monoclinic ordered Mg0.5Cd0.25Zn0.25O in Pm, no. 6, neutral O monovacancy (site 6 of 8), relative to the pure elements, supercell of 64 atoms by DFT-LDA (remark: doubtful: it includes the strain energy of another functional's geometry) -> formation energy E_f 4.99 eV
Zr6IrSb2 in P31m, neutral Sb vacancy, 27-atom cell, from the pure elements by SevenNet-0 (machine-learned potential) -> formation energy E_f 3.16 eV
trigonal ordered Ga0.5Al0.5P0.75As0.25 in P3m1, no. 156, neutral P-on-Al antisite (next to 4 P), relative to the pure elements, supercell of 32 atoms by DFT-LDA (remark: doubtful: it includes the strain energy of another functional's geometry) -> formation energy E_f 2.64 eV
monoclinic tantalum niobium titanium carbide Ta4Nb2TiC7 in Cm, no. 8, neutral Ta-on-Nb antisite (site 2 of 2), relative to the pure elements, supercell of 42 atoms by r²SCAN -> formation energy E_f -0.14 eV
monoclinic K4HClBr2 in P2/m, no. 10, neutral interstitial Cu, relative to the pure elements, supercell of 32 atoms by r²SCAN -> formation energy E_f 2.17 eV
Y3NbO7 in C2221, neutral Y vacancy (7-fold site), 44-atom cell, from the pure elements by MACE-MPA-0 (machine-learned potential) -> formation energy E_f 11.59 eV
tetragonal calcium copper nitride Ca2CuN2 in I4/mmm, no. 139, neutral Ca monovacancy, relative to the pure elements, supercell of 25 atoms by DFT-LDA (remark: doubtful: it includes the strain energy of another functional's geometry) -> formation energy E_f 6.10 eV
trigonal ordered Cd0.75Hg0.25Se0.75Te0.25 in P3m1, no. 156, neutral Cd monovacancy (site 2 of 3), relative to the pure elements, supercell of 32 atoms by r²SCAN (remark: doubtful) -> formation energy E_f 3.05 eV
Y2CoNiB2N2 in P-4m2, neutral B-on-N antisite, 32-atom cell, from the pure elements by r2SCAN+rVV10 -> formation energy E_f 3.86 eV
rhombohedral barium manganese cobalt oxide Ba3Mn2CoO9 in R3m, no. 160, neutral O monovacancy (site 1 of 3), relative to the pure elements, supercell of 30 atoms by GGA-PBEsol -> formation energy E_f 2.79 eV
W2OF8 in C2/m, neutral F vacancy (site 3 of 3), 33-atom cell, from the pure elements by PET-MAD-S 1.6 (machine-learned potential) (remark: doubtful: it includes the strain energy of another functional's geometry) -> formation energy E_f 4.71 eV
monoclinic titanium tin tantalum sulfide TiSnTaS6 in Cm, no. 8, neutral S monovacancy (next to 1 Ta and 2 Ti), relative to the pure elements, supercell of 27 atoms by r2SCAN+D3(BJ) -> formation energy E_f 2.83 eV